Computed values

PBEsol+SOC predicts that tungsten molybdenum rhenium selenide (WMo₂ReSe₈) in Pmm2 has a near-Fermi-level density of states (DOS, window half-width ≈ 0.4 eV) of 0.230 states/eV per atom. r2SCAN meta-GGA predicts that Zr2CN in R-3m has a near-Fermi-level density of states (DOS, window half-width ≈ 0.4 eV) of 0.243 states/eV per atom and an energy relative to the ordered P3m1 structure of -15.00 meV atom⁻¹. MS2 predicts that Ge$_{3}$As$_{4}$ in P6$_{3}$/m (remark: doubtful) has a near-Fermi-level density of states (DOS, window half-width ≈ 0.4 eV) of 0.229 states/eV per atom. r2SCAN meta-GGA gives Li$_{2}$FeTe$_{2}$ in P$\bar{4}$m2 (moments aligned ferromagnetically) a near-Fermi-level density of states (DOS, window half-width ≈ 0.4 eV) of 0.334 states/eV per atom, a spin polarization around the Fermi energy of -91.24 % and a maximum atom-resolved spin moment of 3.475 μ_B. r2SCAN+rVV10 gives Li$_{6}$CoMnN$_{4}$ in I222 (+1.5% equibiaxial strain in (001)) (remark: doubtful) a near-Fermi-level density of states (DOS, window half-width ≈ 0.4 eV) of 0.411 states/eV per atom. DFT (PBEsol) gives Sb$_{3}$O$_{7}$F in Cmmm (+1% equibiaxial strain in (010)) a near-Fermi-level density of states (DOS, window half-width ≈ 0.4 eV) of 0.115 states/eV per atom. r2SCAN meta-GGA gives Y$_{3}$Ni$_{13}$B$_{2}$ in P6/mmm (P = 3 GPa) a near-Fermi-level density of states (DOS, window half-width ≈ 0.4 eV) of 0.657 states/eV per atom, a spin polarization around the Fermi energy of -26.34 % and a maximum atom-resolved spin moment of 0.379 μ_B. DFT-LDA gives Ru$_{5}$Si$_{3}$ in Pbam (uniaxially strained by -2.4% along [001]) a near-Fermi-level density of states (DOS, window half-width ≈ 0.4 eV) of 0.707 states/eV per atom, a total energy per atom referenced to zero strain of 7.774 meV atom⁻¹ and a longitudinal stress in uniaxial tension (+) or compression (−) of -8.054 GPa.